crystal & symmetry & system & functional & remark & surface energy [J m-2] & experimental value \\
\hline
MgLaPd2Al & P4/nmm & (100) surface, 8.5 Å film & WC & doubtful: it includes the strain energy of another functional's geometry & 1.22 & - \\
Pd$_{2}$Ag$_{7}$(0001) surface & P$\bar{3}$1m & thickness t = 13.9 Å & r2SCAN+SOC & doubtful: it includes the strain energy of another functional's geometry & 0.94 & - \\
W$_{2}$IrPt(110) surface & P4/mmm & thickness t = 5.8 Å & r²SCAN & - & 3.38 & - \\
Ta3NbN4 & Imm2 & (100) surface, 7.3 Å film & GGA-PBEsol & - & 3.38 & - \\
monoclinic KAuCl₂ & C2/m & (100) slab, 4.1 Å film & GGA-PBEsol & - & 0.07 & - \\
Zr2AgZn6 & P6/mmm & (11-20) surface, 7.6 Å film & vdW-DF3-opt2 & doubtful: it includes the strain energy of another functional's geometry & 1.55 & - \\
Nb & Cccm & (001) surface, 14.4 Å film & GGA-PBEsol & - & 2.03 & Nb (Im-3m): mean surface energy 2.21 J/m² (at melting point, in vacuum, zero creep) \\
PtAg2 & P2/m & (100) surface, 20.8 Å film & HISS & doubtful: it includes the strain energy of another functional's geometry & 1.01 & - \\
Rb$_{2}$LiIrH$_{6}$(11$\bar{2}$0) surface & P$\bar{3}$m1 & thickness t = 5.9 Å & PET-OMat-S+D3(BJ) (machine-learned potential) & - & 0.42 & - \\
V7Rh & I4/mmm & (100) surface, 10.4 Å film & rMS-RPBEl & doubtful: it includes the strain energy of another functional's geometry & 2.75 & - \\
cobalt distannide (CoSn$_{2}$) & I4/mcm & (100) surface plane, thickness t = 9.4 Å & GGA-PBEsol & - & 1.02 & - \\
Lu$_{2}$Pt(010) surface & Pnma & thickness t = 9.2 Å & CHGNet 0.3.0 (machine-learned potential) & - & 0.69 & - \\
AlB2P2As & I-4m2 & (100) surface, 5.2 Å film & r²SCAN & doubtful: the cell's symmetry or starting geometry may have kept it from a lower structure & 1.29 & - \\
barium zincate (BaZnO$_{2}$) & Pna2$_{1}$ & (010) surface plane, thickness t = 7.3 Å & HSE12 & doubtful: it includes the strain energy of another functional's geometry & 0.54 & - \\
MnNi$_{2}$Zn(110) surface & Fm$\bar{3}$m & thickness t = 6.0 Å & GGA-PBEsol & - & 2.01 & - \\
TaRh2Al & I4/mmm & (100) surface, 10.1 Å film & r2SCAN+rVV10 & doubtful: it includes the strain energy of another functional's geometry & 2.79 & - \\